trigonal GaAl2PAs2 (P3m1), (11-20) surface plane, 5.9 Å film / DFT (PBEsol) / ionisation energy 5.37 eV
hexagonal HfZrN2 (P-6m2), (11-20) surface plane, 6.3 Å film / WC (remark: doubtful: it includes the strain energy of another functional's geometry) / E_surf 2.85 J/m²